Computed values

K₂MoO₂S₂(001) slab (No. 15), 12.3 Å thick by hybrid DFT (HSE06) → IP 6.47 eV
SnZr₂MoS₈ (No. 12), neutral Zr interstitial, 24-atom simulation cell, with respect to the elemental phases by TPSS (remark: doubtful: it includes the strain energy of another functional's geometry) → formation enthalpy -3.34 eV
Sc₅Rh₆Ga (No. 71) by r2SCAN+SOC (remark: doubtful: it includes the strain energy of another functional's geometry) → E_f -1.06 eV atom⁻¹
MnAuCuAl (F-43m), (110) surface, 8.6 Å film by DFT-PBEsol → net magnetic moment μ 1.02 μ_B/atom